{"compound": "CrPt6Ga", "space_group": "P4/mmm", "method": "DFT (r2SCAN)", "imaginary part of the dielectric constant due to interband transitions at 3 eV": 17, "imaginary part of the dielectric constant due to interband transitions at 5 eV": 6.8}
{"compound": "La₂NiPt₄Sn₃", "space_group": "P-4m2", "method": "DFT (r2SCAN)", "orbital-resolved DOS at EF for La 5d (eV⁻¹ per La atom)": 0.73, "orbital-resolved DOS at EF for La 4f (eV⁻¹ per La atom)": 0.096, "orbital-resolved DOS at EF for Ni 3d (eV⁻¹ per Ni atom)": 1.70, "orbital-resolved DOS at EF for Pt 5d (eV⁻¹ per Pt atom)": 0.37, "orbital-resolved DOS at EF for Sn 5s (eV⁻¹ per Sn atom)": 0.043, "orbital-resolved DOS at EF for Sn 5p (eV⁻¹ per Sn atom)": 0.52}
{"compound": "TiMn₃Pt₁₂", "space_group": "P4/mmm", "method": "DFT (r2SCAN)", "normalized volume derivative of the magnetic moment, (V/M)(dM/dV)": 0.47, "bulk modulus B [GPa]": 233}
{"compound": "Ag₃Zn₄Ga₂", "space_group": "P3m1", "method": "DFT (r2SCAN)", "occupation n_4d per Ag atom": 9.8, "centroid of the occupied Ag 4d PDOS (EF = 0) [eV]": -5.34, "occupation n_3d per Zn atom": 10, "centroid of the occupied Zn 3d PDOS (EF = 0) [eV]": -7.70, "occupation n_4s per Ga atom": 1.3, "centroid of the occupied Ga 4s PDOS (EF = 0) [eV]": -5.95}
{"compound": "Ba₂CuZn₃", "space_group": "Fmmm", "method": "DFT (r2SCAN)", "L* value": 87, "CIELAB red-green coordinate a*": -3, "colour coordinate b*": 12, "CIE 1976 a,b chroma": 13}
{"compound": "KV2SbO8", "space_group": "Pnma", "method": "DFT (r2SCAN)", "r2SCAN-calculated gap in the absence of spin-orbit effects [eV]": 3.42}
{"compound": "FeNiIr", "space_group": "Imm2", "method": "DFT (r2SCAN)", "ΔEf [eV atom⁻¹]": 0.0}
{"compound": "Y₂MgAg₂", "space_group": "P4/mbm", "method": "DFT (r2SCAN)", "hyperbolic window width [eV]": 0.00, "absorptive part ε2 of the interband dielectric function averaged from 800 to 2500 nm": 33}